Formula	Symmetry	Case	Theory	Remark	Configuration-coordinate difference ΔQ between the q = -1 and q = -2 equilibrium geometries [amu^½ Å]	max. atomic displacement, -1/-2 [angstrom]
monoclinic hafnium oxide	P2$_{1}$/c	tin replacing hafnium (SnHf), net spin 1 μB at charge -1 and 0 μB at charge -2	DD-r2SCAN	one charge is never the lowest (negative U)	2.09	0.19